Formula & Symmetry & Functional & BSE energy of the first d-d exciton [eV] \\
\hline
NaCaMnO$_{4}$ & No. 63 & the spin-polarised Bethe-Salpeter equation (on G0W0's levels from HSE06) & 1.24 \\
Sr$_{2}$NiTeO$_{6}$ & No. 87 & the spin-polarised Bethe-Salpeter equation (on G0W0's levels from HSE06) & 0.41 \\
NiC2O4 & P21/c & the spin-polarised Bethe-Salpeter equation (on G0W0's levels from HSE06) & 0.45 \\